First-principles data

| Formula | Space group | Case | Method | E_f [eV] |
|---|---|---|---|---|
| orthorhombic HfNiSi | No. 62 | V_Si^{0} center, Si-rich chemical potentials | r2SCAN meta-GGA | 3.7 |
| triclinic KPr(SO4)2 | No. 2 | V_K^{0} center, K-rich chemical potentials | r2SCAN meta-GGA | 6.5 |
| defect chalcopyrite zinc gallium telluride | - | V_Zn^{0} center, Zn-rich chemical potentials | r²SCAN+rVV10 | 2.4 |
| In7GaO12 | C2/c | neutral Ga vacancy, Ga-rich | r2SCAN meta-GGA | 9.6 |
| orthorhombic Rb2MnS2 | No. 72 | V_Rb^{0} center, Rb-rich chemical potentials | r²SCAN+rVV10 | 2.8 |
| CsHIF7 | P-1 | neutral Cs vacancy, Cs-rich | r2SCAN meta-GGA | 6.9 |
| BaTi5O11 | P21/c | neutral O vacancy, site 4e at 0.51 0.57 0.11, O-rich | r2SCAN meta-GGA | 4.9 |
| trigonal BiGaTeO6 | No. 149 | V_Te^{0} center, Te-rich chemical potentials | r2SCAN meta-GGA | 9.8 |
| pyrochlore La2Hf2O7 | Fd-3m | neutral Hf vacancy, Hf-rich | r2SCAN meta-GGA | 16.6 |
| triclinic Ba2Ni7F18 | No. 2 | V_F^{0} center, F-rich chemical potentials, position 2i, (x, y, z) = (0.32, 0.51, 0.47) | r²SCAN+U | 5.3 |
| γ-gallium selenide | No. 160 | V_Se^{0} center, 3a site (0, 0, 0.48), Se-rich conditions | r²SCAN+rVV10 | 3.1 |
| monoclinic zinc azide | No. 14 | V_N^{0} center, 4e site (0.2, 0.74, 0.64), under N-rich conditions | r²SCAN+rVV10 | 0.3 |